DFT results

We ran DFT-PBEsol on the (0001) surface of 4H-Ge in P63/mmc (19.7 Å film, hydrogen-capped) and found that its E_surf with the bulk solid and H₂ molecules as reference states is 0.267 J/m².
We ran HSE06@PBE on monoclinic ordered Hf₀.₅Zr₀.₅O₂(100) surface in P2₁ (15.1 Å film) and found that its electron affinity χ is 3.02 eV.